| crystal | space group | functional | result |
|---|---|---|---|
| Mg3CdTe4 | P-43m | r2SCAN+rVV10 | mean specific surface energy of the Wulff polyhedron 0.45 J/m^2; Wulff shape flatness 1; elongation of the equilibrium crystal habit 1; equilibrium crystal shape (ECS) sphericity Ψ 0.916; 5 nm particle formation energy -0.775 eV atom⁻¹ |
| Ti6C2O | P42/mnm | r2SCAN | ΔEf -1.18 eV atom⁻¹ |